According to HSE06, a Ge_Zn center in ordered Mg0.125Zn0.875Se (F-43m, No. 216) (ordered alloy, 4-fold Se-coordinated 4b site, mean host bond length 2.47 Å, pure-element chemical potentials) (remark: not checked against measurements) has a formation energy ΔEf with the Fermi level at the center of the bandgap of 2.40 eV, a defect charge state q (EF at midgap) of 1 e, a formation energy (charge +2, Fermi level at VBM) of 0.07 eV, a formation energy (charge +1, Fermi level at VBM) of 1.16 eV and a formation energy (charge 0, Fermi level at VBM) of 2.49 eV.
According to a mean-field microkinetic model on rev-vdW-DF2 (worse than guessing on published processes), Rh thermal ALD process CpRh(CO)2/O2 on Rh(100) (doses: 10 Pa for 2 s then 100 Pa for 10 s, with 5 s purges) (remark: this model missed its lab check; the precursor already loosens a ligand as it lands; the model has no sink for the precursor's carbon, so any that stays limits growth; no sign that the precursor is stable; saturation is unsure, as dense layers rebuild the surface; the precursor may go on decomposing, so the real window may end far lower; the film may be impure) has a highest temperature of the ALD window, scanned from 50 to 400 °C of 400 °C.